bond-breaking step MoOCl$_4$* → MoOCl$_3$* + Cl* on chlorine-precovered molybdenum (110), 5.3 Cl nm⁻², 1.12 nm² of surface per periodic cell; RPBE//rev-vdW-DF2 (remark: the layer rearranges into a higher form than its reference, and a lower one may exist); energy of the transition state relative to the gas-phase reactant -1.42 eV
HCl* dissociation into Cl* and H* on O-precovered, Si-terminated tetragonal MoSi$_2$(112) (14.5 O/nm²), 1.24 nm² of surface per periodic cell; r2SCAN+rVV10//rev-vdW-DF2 (remark: the same calculation in rev-vdW-DF2 missed its lab check on clean surfaces' barriers; the layer has a lower arrangement that the search missed; the surface itself rearranges; the layer rearranges into a higher form than its reference, and a lower one may exist; may include a further rebuilding of the surface); energy of the transition state relative to the gas-phase reactant 0.38 eV; energy of the transition state less that on the clean surface, both relative to the gas 0.43 eV